Calculated properties

La2Ni7(0001) slab (R-3m) by DFT (r2SCAN) -> surface formation energy 1.12 J/m2
CdZnMnTe3(001) slab (Imm2) by DFT (r2SCAN) -> surface formation energy 0.36 J/m2
Th2Tc2C3 (C2/m), (001) surface by DFT (r2SCAN) -> surface formation energy 1.60 J/m2
MnCo5(0001) slab (P-62m) by DFT (r2SCAN) -> surface formation energy 1.98 J/m2